## ordered Ga0.625Al0.375P [P3m1, No. 156]
DFT-PBEsol results
heat of formation: -0.46 eV atom⁻¹

## MgSm2Y [P4mm]
DFT-PBEsol results
heat of formation: -0.03 eV atom⁻¹

## CuSCO3F3 [R-3, No. 148]
DFT (LDA) results
heat of formation: -1.38 eV atom⁻¹

## NbRb2F4 [I4/mmm, No. 139]
PET-MAD-S 1.6 (machine-learned potential) results
heat of formation: -2.54 eV atom⁻¹

## CuTa [Pmmn, No. 59]
PET-MAD-S 1.6 (machine-learned potential) results
remark: doubtful: it relaxed to a cell whose proportions differ from the given one's by over 8%
heat of formation: 0.08 eV atom⁻¹

## SrGe2 [R-3m, No. 166]
DFT-PBEsol results
heat of formation: -0.50 eV atom⁻¹

## Al2Ag2Se3Te [C2, No. 5]
PET-OMAD-S (machine-learned potential) results
heat of formation: -0.49 eV atom⁻¹

## ZnRhSr [P-6m2, No. 187]
vdW-DF results
heat of formation: -0.52 eV atom⁻¹

## InZnY2 [Amm2, No. 38]
DFT-r2SCAN results
heat of formation: -0.49 eV atom⁻¹

## YCoNi3Sn [P2/m]
DFT-r2SCAN results
remark: doubtful: a missing or small moment may come from starting with too little spin, or none
heat of formation: -0.26 eV atom⁻¹

## ordered CdSe0.5Te0.5 [P4/mmm, No. 123]
DFT-r2SCAN results
heat of formation: -0.49 eV atom⁻¹

## PdAu2InSb2 [P-4m2]
DFT-r2SCAN results
heat of formation: -0.04 eV atom⁻¹

## Ga4Sc3Si2 [P-62m, No. 189]
r2SCAN+SOC results
heat of formation: -0.56 eV atom⁻¹

## Cd3MgOTe3 [Pm, No. 6]
MACE-MPA-0 (machine-learned potential) results
heat of formation: -0.71 eV atom⁻¹

## Zn4Au4AgMgBa2 [C2/m, No. 12]
r2SCAN+rVV10 results
heat of formation: -0.47 eV atom⁻¹

## Zr4N3 [I4/mmm, No. 139]
PET-MAD-S 1.6 (machine-learned potential) results
heat of formation: -1.80 eV atom⁻¹

## YLi3Sb2 [P-3m1, No. 164]
PET-OMAD-S (machine-learned potential) results
heat of formation: -0.86 eV atom⁻¹

## Cu5As [Cmmm]
DFT-r2SCAN results
heat of formation: 0.03 eV atom⁻¹

## ZnCdSSe [P6_3mc, No. 186]
DFT-PBEsol results
heat of formation: -0.66 eV atom⁻¹

## Pt4P3N5 [R3, No. 146]
DFT-HSE06 results
remark: doubtful
heat of formation: -0.02 eV atom⁻¹

## TiScY [I4mm, No. 107]
DFT-PBEsol results
heat of formation: 0.17 eV atom⁻¹

## TiGe3C4 [R3m, No. 160]
SCAN+rVV10 results
heat of formation: 0.24 eV atom⁻¹

## TiWS2Se2 [P-6m2, No. 187]
RPA@r2SCAN results
heat of formation: -0.97 eV atom⁻¹

## NiRhIrTa [Pmmm, No. 47]
DFT-r2SCAN results
heat of formation: -0.56 eV atom⁻¹